Calculated properties

When SrCa2MoO6 in P21/c is calculated with r²SCAN, the Mo–O nearest-neighbor distance is 1.90 Å, the Ca–O nearest-neighbor distance is 2.30 Å and the Sr–O nearest-neighbor distance is 2.38 Å.

We ran r²SCAN on CePd2Ga3 in P6/mmm and found that its density of states at the Fermi energy is 0.53 per eV per atom.